reaction Ni(Me-amd)2(g) + 4 O2(g) → Ni(s) + 4 CO2(g) + 4 HCN(g) + 7 H2(g), Me-amd: N,N'-dimethylacetamidinate / r²SCAN+rVV10//rev-vdW-DF2 (remark: this method missed its lab check, putting depositions too far uphill) / electronic reaction energy: -7.93 eV / reaction free energy with each gas at 1 bar (200 °C): -15.72 eV / reaction free energy with each gas at 1 bar (300 °C): -17.01 eV / reaction free energy with each gas at 1 bar (400 °C): -18.32 eV